Compound  Symmetry  Functional  Result
ScMn6GaGe5  P-6m2  DFT (r2SCAN)  formation energy from the elements -0.28 eV/atom
intermetallic TaNiIrAl  F-43m, No. 216  DFT (r2SCAN)  5d-projected electron count per Ta site in the occupied bands 4.0; DOS-weighted average of E − E_F over occupied Ta 5d states -3.72 eV; 3d-projected electron count per Ni site in the occupied bands 8.9; DOS-weighted average of E − E_F over occupied Ni 3d states -2.29 eV; 5d-projected electron count per Ir site in the occupied bands 8.0; DOS-weighted average of E − E_F over occupied Ir 5d states -4.09 eV
TlNpO2(CO3)  P63/mmc, No. 194  DFT (r2SCAN)  formation energy from the elements -2.25 eV/atom
Ti3ON  R3c, No. 161  DFT (r2SCAN)  principal EFG component V_zz at the Ti site -3.85 ×10²¹ V/m²; asymmetry parameter of the electric field gradient at Ti 0.88; absolute value of eQV_zz/h at the titanium nucleus 23.0 MHz; highest NQR transition frequency for Ti 4.52 MHz; principal EFG component V_zz at the O site -1.32 ×10²¹ V/m²; asymmetry parameter of the electric field gradient at O 0.00
intermetallic Sc2ZrPt9  P4/mmm, No. 123  DFT (r2SCAN)  formation energy from the elements -1.13 eV/atom
OsCl2F2  Cmmm, No. 65  r2SCAN+rVV10  critical temperature for antiferromagnetic order 67 K; mean-field critical temperature 160 K; T_CW -201 K; magnon energy bandwidth 45 meV; maximum magnon propagation speed 24 km s⁻¹; slowest magnon speed 7.6 km s⁻¹
K6CuSi2O8  P-1  r2SCAN+U  E_hull 0.0 meV/atom; ρ 2.78 g/cc
rubidium molybdenum fluoride Rb3MoF8  Cmc21, No. 36  r2SCAN+U  calculated band gap 1.73 eV
Magnéli phase Ti7O13  -  r2SCAN+U  net magnetization 0.05 μB per atom
barium palladium antimonide Ba3Pd4Sb4  Pmmm, No. 47  r2SCAN+rVV10  imaginary part of the dielectric constant due to interband transitions at 0.5 eV 19; imaginary part of the dielectric constant due to interband transitions at 0.75 eV 16; imaginary part of the dielectric constant due to interband transitions at 1 eV 13; imaginary part of the dielectric constant due to interband transitions at 1.25 eV 9.0; imaginary part of the dielectric constant due to interband transitions at 1.5 eV 11; imaginary part of the dielectric constant due to interband transitions at 2 eV 8.8
intermetallic MnIr7  Fm-3m, No. 225  DFT (r2SCAN)  elastic modulus c11 547 GPa; elastic modulus c12 227 GPa; elastic modulus c44 246 GPa
scandium aluminum selenide Sc3AlSe6  Cmc21, No. 36  r2SCAN shifted to the HSE06 gap  calculated absorption threshold measured from the band-gap energy 0.22 eV; direct absorption edge (α = 10 μm⁻¹) 2.78 eV; α at 589 nm (direct transitions only) 0.00 per μm; ideal solar cell efficiency for a 0.5 μm thick absorber with direct absorption only 14.4 %
AgPuMo2O8  I-4  DFT (r2SCAN)  Pu atomic magnetic moment μ(Pu) 4.43 μB
NaHgPO4  Cmcm  DFT (r2SCAN)  ΔE(VB1–VB2) 0.00 eV
hafnium titanium nitride HfTiN  C2/m, No. 12  DFT (r2SCAN)  real relative permittivity (n² − k²) at 633 nm 2.6; Im(ε) at 633 nm 15
C32H36Al2Cl2CrN2S2  P-1, No. 2  r2SCAN+rVV10  onset of opposite-spin states below the top of the valence band 0.02 eV; opposite-spin CBM relative to the overall CBM 0.73 eV